Nb4GeC2Sb [P-6m2]; r2SCAN; lattice constant a 3.320 Å; lattice constant c 12.70 Å
D03 GaFe3, substitutional Mg on the Fe site (next to 8 Fe), 1 in 24; r2SCAN; lattice constant a 5.825 Å; mean distance from the doped site to its 8 nearest neighbours 2.555 Å; change in volume per atom 1.559 %
K2PtTe2 (potassium platinum telluride) [Immm]; HSE06; lattice constant a 3.985 Å; lattice constant b 7.959 Å; lattice constant c 10.40 Å; density 5.319 g/cm³; mean distance to the nearest neighbour 2.998 Å; mean distance from Te to its 2 nearest neighbours 2.644 Å
WMo3S3Se5 [Pm], Sb substituting for Se (site 4 of 5), 1 in 10; r2SCAN+D3(BJ); lattice constant a 5.654 Å; lattice constant b 3.264 Å; lattice constant c 12.87 Å; mean distance from the doped site to its 3 nearest neighbours 2.739 Å; change in volume per atom 1.138 %